| formula | case | method | remark | result |
|---|---|---|---|---|
| gaseous GeF3Br | name: bromotrifluorogermane | PBE0-D3(BJ)//ωB97X-D3(BJ) | not checked against measurements | adiabatic ionization energy 11.68 eV; vertical electron affinity 0.55 eV; adiabatic electron affinity 1.92 eV; anion vertical detachment energy 3.69 eV |
| gaseous CoCp(CO)2 | name: dicarbonyl(cyclopentadienyl)cobalt | B2GP-PLYP-D3(BJ)//ωB97X-D3(BJ) | this method's mean absolute error is over its lab check's limit; the double hybrid and the other functionals disagree | adiabatic ionization energy 8.16 eV |
| gaseous (CH3)3CNCHCHN | - | ωB97M-V//ωB97X-D3(BJ) | not checked against measurements | adiabatic ionization energy (the cation is in loosely held pieces) 5.90 eV |
| gaseous Zn(CH2tBu)Cl | name: chloro(neopentyl)zinc | B2GP-PLYP-D3(BJ)//ωB97X-D3(BJ) | not checked against measurements | adiabatic ionization energy 9.27 eV; adiabatic electron affinity 0.21 eV; anion vertical detachment energy 1.20 eV |
| gaseous CrO2Br | name: bromodioxochromium | CCSD(T)//ωB97X-D3(BJ) | not checked against measurements; a large triples correction; spin-contaminated; a ground state's spin is unsure | adiabatic ionization energy 9.86 eV |
| gaseous CH2NC | - | ωB97M-V//ωB97X-D3(BJ) | not checked against measurements | adiabatic ionization energy 9.29 eV |
| gaseous Ni(EtCp) | name: (ethylcyclopentadienyl)nickel | ωB97M-V//ωB97X-D3(BJ) | a ground state's spin is unsure | adiabatic ionization energy 6.67 eV |
| gaseous GaHI2 | name: hydridodiiodogallium | B2GP-PLYP-D3(BJ)//ωB97X-D3(BJ) | not checked against measurements | adiabatic ionization energy 9.19 eV; adiabatic electron affinity 1.51 eV |
| gaseous Ga(NEt2) | name: (diethylamido)gallium | B2GP-PLYP-D3(BJ)//ωB97X-D3(BJ) | not checked against measurements | adiabatic ionization energy 7.26 eV |
| gaseous Ba | name: barium atom | ωB97M-V//ωB97X-D3(BJ) | not checked against measurements | adiabatic ionization energy 5.25 eV |
| gaseous HO2 | name: hydroperoxyl radical | B2GP-PLYP-D3(BJ)//ωB97X-D3(BJ) | - | adiabatic ionization energy 11.22 eV; adiabatic electron affinity 0.97 eV |
| gaseous SiH2Cl | name: chlorosilyl radical | ωB97M-V//ωB97X-D3(BJ) | - | adiabatic ionization energy 7.75 eV; adiabatic electron affinity 1.93 eV |
| gaseous GaF2Cl | name: chlorodifluorogallium | B2GP-PLYP-D3(BJ)//ωB97X-D3(BJ) | not checked against measurements | adiabatic ionization energy 12.16 eV; vertical electron affinity 0.55 eV; adiabatic electron affinity 1.83 eV; anion vertical detachment energy 3.19 eV |
| gaseous tBu-dad | name: 1,4-di-tert-butyl-1,4-diazabutadiene | PBE0-D3(BJ)//ωB97X-D3(BJ) | the ion is at best metastable | adiabatic ionization energy 8.13 eV |
| gaseous AsCl2(NHtBu) | name: (tert-butylamino)dichloroarsine | B2GP-PLYP-D3(BJ)//ωB97X-D3(BJ) | not checked against measurements; the ion is at best metastable | adiabatic ionization energy 8.64 eV |
| gaseous NH | name: imidogen | r2SCAN-D4//ωB97X-D3(BJ) | a ground state's spin is unsure | adiabatic ionization energy 13.63 eV |
| gaseous SiHFI2 | name: fluorodiiodosilane | r2SCAN-D4//ωB97X-D3(BJ) | - | adiabatic ionization energy 9.37 eV |
| gaseous C6H4Br (SMILES Brc1[c]cccc1) | - | ωB97M-V//ωB97X-D3(BJ) | not checked against measurements | adiabatic ionization energy 8.42 eV |
| gaseous tBuCOOH | name: pivalic acid | r2SCAN-D4//ωB97X-D3(BJ) | - | adiabatic ionization energy 9.42 eV |
| gaseous NiCl(NH2) | name: amidochloronickel | B2GP-PLYP-D3(BJ)//ωB97X-D3(BJ) | not checked against measurements; a ground state's spin is unsure | adiabatic ionization energy 9.48 eV |
| gaseous Al(iBu)2 | name: diisobutylaluminium | ωB97M-V//ωB97X-D3(BJ) | - | adiabatic ionization energy 5.40 eV |
| gaseous VO | name: vanadium monoxide | PBE0-D3(BJ)//ωB97X-D3(BJ) | - | adiabatic ionization energy 7.46 eV |
| gaseous TiEtCl | name: chloro(ethyl)titanium | r2SCAN-D4//ωB97X-D3(BJ) | not checked against measurements | adiabatic ionization energy 6.77 eV; vertical electron affinity 0.50 eV |
| gaseous CH3OO | name: methylperoxyl radical | ωB97M-V//ωB97X-D3(BJ) | the ion is at best metastable | adiabatic ionization energy 10.13 eV |
| gaseous FeBr2(CO)2 | name: dibromodicarbonyliron | ωB97M-V//ωB97X-D3(BJ) | not checked against measurements; a ground state's spin is unsure | adiabatic ionization energy 9.00 eV |
| gaseous LaCp | name: (cyclopentadienyl)lanthanum | B2GP-PLYP-D3(BJ)//ωB97X-D3(BJ) | not checked against measurements; a ground state's spin is unsure | adiabatic ionization energy 4.83 eV |
| gaseous BMe2(NMe2) | name: (dimethylamino)dimethylborane | PBE0-D3(BJ)//ωB97X-D3(BJ) | not checked against measurements | adiabatic ionization energy 8.21 eV |
| gaseous ScF | name: scandium monofluoride | B2GP-PLYP-D3(BJ)//ωB97X-D3(BJ) | this method's mean absolute error is over its lab check's limit | adiabatic ionization energy 6.56 eV |
| gaseous GeCl3(OtBu) | name: (tert-butoxy)trichlorogermane | r2SCAN-D4//ωB97X-D3(BJ) | not checked against measurements; the ion is at best metastable | adiabatic ionization energy 9.38 eV |
| gaseous GeClI | name: chloroiodogermylene | r2SCAN-D4//ωB97X-D3(BJ) | not checked against measurements | adiabatic ionization energy 9.30 eV; adiabatic electron affinity 1.75 eV |
| gaseous La(SH) | name: (sulfanyl)lanthanum | PBE0-D3(BJ)//ωB97X-D3(BJ) | not checked against measurements | adiabatic ionization energy 5.63 eV; vertical electron affinity 0.83 eV; adiabatic electron affinity 0.85 eV; anion vertical detachment energy 0.92 eV |
| gaseous CH2Ph | name: benzyl radical | B2GP-PLYP-D3(BJ)//ωB97X-D3(BJ) | spin-contaminated | adiabatic ionization energy 7.00 eV; adiabatic electron affinity 0.97 eV |